Simulation summary

r2SCAN+rVV10 run on CdZnTe2 (space group I-42d), (110) surface finished: ionization potential (IP) = 5.48 eV
r2SCAN meta-GGA run on cesium barium oxide (Cs2Ba2O3) (space group P2_1/c), (10-2)-oriented surface finished: ionization potential (IP) = 1.94 eV
r2SCAN meta-GGA run on Ag2MgGeS4 (space group P-42m), (001)-oriented surface finished: ionization potential (IP) = 5.22 eV
r2SCAN meta-GGA run on LiCaBi intermetallic (space group Pnma), (210)-oriented surface finished: ionization potential (IP) = 4.21 eV